First-principles data

| compound | space group | case | functional | remark | activation energy for Ni-vacancy-mediated diffusion at equilibrium under Ni-rich conditions, referenced to the most stable site [eV] | Q (V_Ni mechanism, equilibrium, Si-rich, from the most stable site) [eV] |
|---|---|---|---|---|---|---|
| Ni3Si | Pm-3m, #221 | solute Mo atoms, element-rich limits at μ_i = μ_i(pure element) or where a vacancy formation energy reaches zero, other compounds neglected | PBEsol on r2SCAN geometries | the same calculation in r2SCAN missed its lab check; this route is in doubt | 4.26 | 1.79 |